Task: estimate the PBEsol on HSE06 geometries result for a Si dangling bond (backed by three C) (charge -1; 0.6 Å into the 4H-SiC from the interface; nearest its centre are Si at 0.0 Å, C at 1.9 Å and C at 2.0 Å) in a stack of SiO$_2$/4H-SiC(11-20) stack (remark: atoms' shifts narrowly missed their lab check; one small model of the interface).
Answer: initial-state Si 2p XPS shift produced by the defect at a single atomic site 0.0 Å from its center -1.35 eV, initial-state C 1s XPS shift produced by the defect at a single atomic site 1.9 Å from its center -0.79 eV, initial-state C 1s XPS shift produced by the defect at a single atomic site 2.0 Å from its center -0.79 eV, initial-state C 1s XPS shift produced by the defect at a single atomic site 2.1 Å from its center -0.83 eV, initial-state O 1s XPS shift produced by the defect at a single atomic site 2.5 Å from its center -0.83 eV and initial-state Si 2p XPS shift produced by the defect at a single atomic site 2.7 Å from its center -0.66 eV

Q: What does rev-vdW-DF2 give for B_Ni in NiSi(111) (Ni/Si-terminated, site depth 0.5 Å) (lattice constants ordered b < a < c, boron displaced from the site upon relaxation)?
A: The B height above the topmost atoms of the clean surface is -1.20 Å, the deviation of the boron atom from the regular lattice position is 1.07 Å, the distance between B and the closest Si atom is 2.08 Å, the distance between B and the closest Ni atom is 2.14 Å, the net Bader charge of B is -1.26 e and the largest atomic displacement in the host lattice is 0.43 Å.

Q: What does RPBE//r²SCAN+rVV10 give for the etch step *Ti + *F → TiF(g) (the Ti is an adatom, and takes F from the terrace) on Ti(0001) with 0.8×10¹⁴ cm⁻² F adsorbed on the terrace (1.19 nm² surface cell) (remark: not checked against measurements; its electronic state is in doubt; r2SCAN+rVV10's magnetism here may be an artefact; the open-shell product is less sure)?
A: The net reaction energy after product desorption is 3.91 eV and the ΔE$_{des}$ of the gaseous product is 3.65 eV.

Task: estimate the scalar-relativistic PBE0 result for an isolated neutral Ne–Mn atom pair (most stable electronic state found, E = 0 for the dissociated atoms) (remark: not checked against measurements).
Answer: interaction energy at a separation of 0.9 Å 71.64 eV, interaction energy at a separation of 1 Å 46.54 eV, interaction energy at a separation of 1.1 Å 29.86 eV, interaction energy at a separation of 1.2 Å 19.29 eV, interaction energy at a separation of 1.3 Å 12.73 eV and interaction energy at a separation of 1.4 Å 8.145 eV

Q: What does DFT (r2SCAN) give for the +2 charge state of the peroxide created when holes self-trap in amorphous InGaZnO$_4$ with its density lowered to 4.75 g/cm³ (charge +2, as a peroxide ion, with O bonded to Zn at 1.94 Å, In at 2.04 Å, and O bonded to Ga at 1.91 Å, In at 2.23 Å, In at 2.55 Å) (remark: a learned potential made the glass; the holes would rather be in the valence band)?
A: The length of the O-O bond is 1.493 Å, the highest local vibrational mode frequency of the defect (harmonic, frozen host) is 852 cm⁻¹ and the mean Bader atomic charge Q$_B$ of the specified O atoms is -0.70 e.

Task: estimate the PBE0-D3(BJ)//ωB97X-D3(BJ) result for dissociative ionization of gas-phase SiClBr$_2$I by electron impact to give SiClBrI⁺ + Br + 2e⁻ (remark: not checked against measurements).
Answer: thermochemical threshold E$_{th}$(0 K) 11.28 eV

Task: estimate the harmonic transition-state theory on RPBE//rev-vdW-DF2 result for the loss of one H atom from adsorbed CH$_2$CO to the Ni(111) surface, leaving CHCO* and H*.
Answer: log10 of the forward rate constant in s⁻¹ at 200 °C 9.4, log10 of the forward rate constant in s⁻¹ at 300 °C 10.0, log10 of the forward rate constant in s⁻¹ at 400 °C 10.5, log10 of the reverse reaction rate per site in s⁻¹ at unit coverages and 300 °C 6.1 and log10 of the reaction probability per gas-surface collision at 300 °C -4.2

Q: What does HISS + one-dimensional multiphonon theory with HSE06 coupling give for an As$_\text{Si}$ center in α-quartz SiO$_2$ (N↑ − N↓ equivalent to 1 μB at q = 0 and 0 μB at q = -1) (remark: one charge is never the lowest (negative U); such values missed their lab check badly, and real capture can be far faster)?
A: The σ$_n$(T = 300 K) for direct multiphonon capture of an electron at a defect of charge 0 is 1.6e-18 cm².

Task: estimate the transition-state theory on RPBE with r²SCAN+rVV10's prefactor result for a lone iridium adatom at an A step on Ir(111) whose edge has copper in every second site (remark: the same calculation in r2SCAN+rVV10 missed its lab check on barriers; the added element's arrangement is assumed).
Answer: jump rate per path parallel to the step at its foot, 25 °C 6.6e-10 s⁻¹, jump rate per path parallel to the step at its foot, 100 °C 1.6e-05 s⁻¹, jump rate per path parallel to the step at its foot, 250 °C 1.5 s⁻¹ and jump rate per path parallel to the step at its foot, 400 °C 900 s⁻¹

Q: What does r²SCAN-D4/SMD//B3LYP-D4 give for the aqueous cleavage of the Si-N bond of Si(NH2)2(OH)-NHSiH3 (a cluster model of silicon nitride) by acetic acid (3 additional explicit water molecules, 1 M etchant, associative mechanism) (remark: this method missed its lab check)?
A: The Gibbs free energy of the reactant complex relative to the separated reactants at 25 °C is -4.2 kJ mol⁻¹, the ΔG$_{TS1}$ relative to the sum of the isolated reactants (Si–O bond making, T = 25 °C) is 33.5 kJ mol⁻¹, the Gibbs energy change from the separated reactants to the first intermediate (adduct) at 25 °C is 0.2 kJ mol⁻¹, the free energy of the hydrogen-transfer transition state TS2 with respect to the isolated reactants at 25 °C is 7.2 kJ mol⁻¹, the relative free energy at 25 °C of the adduct formed as the second intermediate, with the sum of the isolated reactants set to zero is -14.9 kJ mol⁻¹ and the Gibbs energy of the third reaction intermediate (adduct) minus the summed Gibbs energies of the individual reactants at 25 °C is -49.7 kJ mol⁻¹.

Q: What does r²SCAN-D4//ωB97X-D3(BJ) give for the gas-phase dissociative electron attachment e⁻ + ReO2(OMe) → ReO(OMe)⁻ + O (remark: not checked against measurements)?
A: The thermochemical threshold E$_{th}$(0 K) is 5.68 eV.

Q: What does DFT (r2SCAN) give for an O atom (bonded to 2 In and 1 Zn; 3.16 Å from the defect) at an O vacancy holding two H (charge 0; as two H on metals; the missing O was bonded to 4 In; nearest metals In at 1.9 Å, In at 2.4 Å, In at 2.6 Å, In at 3.5 Å and In at 3.6 Å) in amorphous indium gallium zinc oxide with an atomic ratio of In:Ga:Zn = 2:1:1 (remark: not checked against measurements; a learned potential made the glass; includes a lasting rearrangement of the glass; with the core hole its sign may differ)?
A: The O 1s XPS binding energy shift (initial-state approximation) referenced to the mean of all O sites in the defect-free film is -0.22 eV and the initial-state O 1s core-level shift (CLS) from the same atom's binding energy in the pristine structure is 0.06 eV.

Q: What does r²SCAN + Boltzmann transport with a constant mean free path give for rock salt ScP [No. 225] (crystal structure from r2SCAN) (remark: this method missed its lab check; the mean Hall coefficient's sign depends on the scattering that is assumed; the bands' parts of the mean Hall coefficient nearly cancel, so unequal scattering could change even its sign)?
A: The ordinary Hall coefficient R$_0$ in the weak-field limit at 295 K (negative for electron-like carriers) is -5.60 ×10⁻¹⁰ m³/C.

Task: estimate the optB88-vdW//rev-vdW-DF2 result for the reaction RuCl2(CO)3* → RuCl(CO)3* + Cl* on Ru/Si-terminated CsCl-type RuSi(110) (remark: this method puts whole depositions too far uphill).
Answer: Δ$_r$E for separately adsorbed species -0.14 eV

Task: estimate the DFT-PBEsol result for the band of the rock of NH2 bonded to Hf and Si (mixed with the twist of NH2 bonded to Hf and Si; one mode per cell) at the reacting site after the step N-H* + Hf(OMe)4 → N-Hf(OMe)3* + MeOH on β-Si$_3$N$_4$(0001) with NH$_2$ and NH coverages of 6.0 and 6.0 nm⁻² (cell area 1.5 nm²) (remark: not checked against measurements; the product may have lower forms; less sure, as it couples to atoms that were held).
Answer: absolute IR intensity A per cell (E-field perpendicular to the surface) 27 km/mol

Q: What does r²SCAN on r²SCAN+rVV10 geometries give for a Cl atom (bonded to 3 Mo of the surface) of the adsorbed product of the step WCl5 → WCl4* + Cl* on clean Mo(110) (surface coverage 0.89 nm⁻²) (remark: the product may have lower forms)?
A: The net Bader charge of the chlorine atom in the ground state is -0.63 e, the Bader charge of Cl with the core hole (hole charge included) is -0.11 e and the ΔN$_{Bader}$ of the adsorbate (core-hole state minus ground state, overestimates charge transfer) is 0.55.

Q: What does DFT (r2SCAN) give for a Ga atom (neighbours O at 1.82, 1.86, 1.92 and 1.93 Å; nearest metal Ga at 2.93 Å; 1.76 Å from the defect) at an O vacancy (charge +1; the missing O was bonded to 3 Ga; nearest metals Ga at 1.8 Å, Ga at 2.0 Å, Ga at 2.5 Å, In at 3.4 Å and Ga at 3.9 Å) in amorphous In-Ga mixed oxide with a molar In-to-Ga ratio of 1:1 (remark: a learned potential made the glass; it may ionize in a larger cell; this form is never the stable one in HSE06)?
A: The s-orbital spin population in the atom's PAW sphere is 0.005 electrons, the on-site p spin magnetisation within the PAW radius is 0.005 electrons and the d-projected spin population within the atomic PAW sphere is 0.003 electrons.

Task: estimate the PBE0-D3(BJ)/SMD//B3LYP-D4 result for water-induced Ge–Ge bond scission in the Ge(OH)$_3$-GeH$_3$ cluster model of germanium in aqueous solution (+3 explicit H2O, pure H2O, associative) (remark: this method missed its lab check; the change with temperature is unreliable; ωB97M-V's barriers for Ge and SiGe are far above those from measured etch rates).
Answer: decadic logarithm of the Eyring–Polanyi rate per bond in s⁻¹ at 80 °C in neat water -10.8 and decadic logarithm of the Eyring–Polanyi rate per bond in s⁻¹ at 160 °C in neat water -8.1

Q: What does harmonic transition-state theory on r²SCAN+rVV10//rev-vdW-DF2 give for CH$_2$NH* dissociation to CH$_2$* + NH* on Al$_3$Ta(110)-Al (remark: the same calculation in rev-vdW-DF2 missed its lab check on barriers)?
A: The log10 of the forward rate constant in s⁻¹ at 200 °C is 4.4, the log10 of the forward rate constant in s⁻¹ at 300 °C is 6.0, the log10 of the forward rate constant in s⁻¹ at 400 °C is 7.2, the log10 of the reverse reaction rate per site in s⁻¹ at unit coverages and 300 °C is -3.3 and the log10 of the reaction probability per gas-surface collision at 300 °C is 0.0.

Task: estimate the HSE06 on r²SCAN geometries result for an O atom (bonded to 2 In and 2 Zn; 3.45 Å from the defect) at interstitial H (charge -1; as H on metal; nearest metals Zn at 1.7 Å, Zn at 1.8 Å, In at 2.1 Å, Zn at 3.1 Å and Zn at 3.7 Å) in amorphous In-Zn oxide (In:Zn = 1:2) (remark: such values missed their lab check; a learned potential made the glass; usually not the lowest form at this charge).
Answer: ¹⁷O quadrupolar coupling constant C_Q -1.09 MHz

Q: What does BEEF-vdW on rescaled rev-vdW-DF2 geometries give for Ga in place of one Mo atom 5.0 Å below the Si-terminated tetragonal MoSi2(112) surface (remark: the same calculation in rev-vdW-DF2 missed its lab check on pure metals)?
A: The Ga-on-Mo defect formation energy E$_f$ (chemical potentials: gas-phase GaH$_3$ − 3/2 H$_2$ for Ga, elemental solid for Mo) is 2.43 eV.

Q: What does DFT (r2SCAN) give for an O atom (bonded to 2 Ga and 2 Zn at 1.90 to 2.12 Å) in amorphous Ga-Zn oxide (Ga:Zn = 5:1) (defect-free, quenched sample 1) (remark: such values missed their lab check; a learned potential made the glass)?
A: The ¹⁷O quadrupolar coupling constant C_Q is 2.40 MHz and the asymmetry η$_Q$ of the quadrupole coupling tensor is 0.44.

Q: What does r²SCAN+rVV10//rev-vdW-DF2 give for N2 adsorbed on Ru(10-15) (remark: the same calculation in rev-vdW-DF2 missed its lab check)?
A: The adsorbate binding energy (negative = attractive) is -1.20 eV and the formation energy w.r.t. NH$_3$(g) + H$_2$(g) is 0.79 eV.

Task: estimate the PBEsol (partly with r²SCAN force constants) + T-matrix and Boltzmann transport result for a Ca$_\text{Si}$ center in zinc blende Ge$_{0.5}$Si$_{0.5}$ (ordered structure, neutral charge state, off-center Ca, defect concentration 1×10²⁰ cm⁻³) (remark: the same calculation in r2SCAN missed its lab check; rough, as its electronic state depends on the k-points; the real, disordered material conducts heat much less well; rough, as an atom is too loosely held to be harmonic; rough, as it relaxed to another structure than r2SCAN's; that move may be an artifact of one k-point; rough, as its distortion may be an artifact of one k-point; sensitive to a small gap between the defect's levels).
Answer: average phonon-defect relaxation rate 1/τ at 0.5 THz, mass mismatch only 0.00033 ns⁻¹, average phonon-defect relaxation rate 1/τ at 1 THz, mass mismatch only 0.0058 ns⁻¹, average phonon-defect relaxation rate 1/τ at 1.5 THz, mass mismatch only 0.037 ns⁻¹, average phonon-defect relaxation rate 1/τ at 2 THz, mass mismatch only 0.22 ns⁻¹, average phonon-defect relaxation rate 1/τ at 3 THz, mass mismatch only 1.9 ns⁻¹ and average phonon-defect relaxation rate 1/τ at 4 THz, mass mismatch only 1.2 ns⁻¹